Calculated properties

At the r2SCAN+SOC level, TiMoAl4 [Amm2] shows a V/N of 15.3 Å³/atom. According to WC, zinc-blende AlP [F-43m] has a V/N of 20.5 Å³/atom.